r2SCAN gives As on Si's site next to C on O's site in alpha-quartz SiO2 in P3221 (charge -1) (remark: such values missed their lab check) a ΔEB(O 1s) w.r.t. perfect bulk (initial-state approx., 1 atom, 2.0 Å from defect center) of -0.95 eV, an oxygen 1s initial-state core-level shift (CLS) in binding energy with respect to the pristine crystal, for the one atom with the lower value among 2 inequivalent types 2.2 Å from the center of the defect of -1.86 eV, an initial-state O 1s core-level binding energy shift relative to the pristine crystal for an atom 2.2 Å from the defect center (higher value of 2 inequivalent site types at that distance) of -1.70 eV, a ΔEB(O 1s) w.r.t. perfect bulk (initial-state approx., 1 atom, 3.1 Å from defect center) of -0.91 eV, a ΔEB(O 1s) w.r.t. perfect bulk (initial-state approx., 1 atom, 3.4 Å from defect center) of -1.22 eV and a ΔEB(O 1s) w.r.t. perfect bulk (initial-state approx., 1 atom, 3.5 Å from defect center) of -1.32 eV. HSE06 on r2SCAN geometries gives an O atom (bonded to 2 Ga and 1 Zn; to 1 In, 1 Ga and 1 Zn without the defect; 1.69 Å from the defect) at an O vacancy (charge +2; the missing O was bonded to 1 Ga and 3 Zn; nearest metals Zn at 2.1 Å, Zn at 2.1 Å, Ga at 2.1 Å, Zn at 2.3 Å and Ga at 3.1 Å) in a-InGaZnO4 (remark: such values missed their lab check; a learned potential made the glass; the sign means little, as η is near 1) a ¹⁷O QCC (C_Q) of 4.81 MHz. transition-state theory on r2SCAN+rVV10 predicts that tricarbonyl(trimethylenemethane)ruthenium adsorbed on a full inhibitor layer of butanethiol (bound by BuSH → C4H9S* + ½ H2; 5.7 per nm²) on bare Ru(0001) (1.57 nm² cell, gas at 10 Pa) (remark: not checked against measurements; with estimated vibrations) has a log10(equilibrium coverage) of the molecularly adsorbed species at 250 °C, as a fraction of sites and with reactions neglected of -10.6. rev-vdW-DF2 gives the band of the rock of SiH2 bonded to C and Ge (mixed with the rock of CH3 bonded to Si; one mode per cell) at the reacting site after the step SiH3CH3(g) → SiH2CH3* + H* (at the two atoms of one dimer (bare Si and bare Ge)) on bare silicon (001) surface with a 2×1 reconstruction (cell area 2.4 nm²) (remark: not checked against measurements; the product may have lower forms) an IR intensity per cell with the field normal to the surface of 1.2 km/mol. r2SCAN+rVV10 predicts that an isolated TiO2(001) slab of 6 cation layers cleaved from bulk anatase (I41/amd) (2×2 cell, with 1 × (O replaced by 2 F) on each face per 57 Å² cell) (remark: not checked against measurements; these methods wrongly put other TiO2 phases below rutile) has an energy relative to the bulk rutile (P42/mnm) phase and free HF and H2O at 0 K of 204.5 meV per cation and a bulk energy difference ΔE (parent crystal minus P42/mnm rutile) of -4.3 meV per cation. r2SCAN + T-matrix and Boltzmann transport gives a Li atom occupying a Hf lattice site (LiHf) in monoclinic hafnium oxide in P21/c (-3 charge state, 1 × 10²⁰ defects per cm³, at 300 K within the relaxation time approximation, excluding scattering by free carriers) (remark: this method missed its lab check on dopants that give free carriers; the defect's scattering is probably a little low; the host's anharmonic force constants fit less well than usual; rough, as an atom is too loosely held to be harmonic) a frequency up to which the spectral thermal conductivity integrates to 50% of κ_lat of 2.1 THz and a MFP below which phonons contribute 50% of the lattice thermal conductivity of 30 nm.